Calculated properties

Crystal & Space group & Case & Functional & Remark & Result \\
\hline
tetragonal Ti2N & P42/mnm, #136 & Au dissolved, Δμi ≤ 0 and vacancy E_f ≥ 0 as the only bounds on the rich limits, no limits from other compounds & RPBE on r²SCAN geometries & the same calculation in r2SCAN missed its lab check; this route is in doubt & equilibrium activation energy for diffusion by the Ti vacancy mechanism, relative to its most stable site (Ti-rich limit) 4.29 eV; equilibrium Ea for Ti-vacancy-assisted diffusion from the ground-state site, N-rich 2.50 eV \\
Σ29 (520)[001] symmetric tilt grain boundary in fluorite CoSi2 & - & - & r²SCAN + Landauer transport & this method missed its lab check on pure metals' clean boundaries & RA product 2.18 fΩ m²; average reflection probability R 63.4 %; Landauer–Büttiker conductance per unit area 0.2909 ×10¹⁵ S/m² \\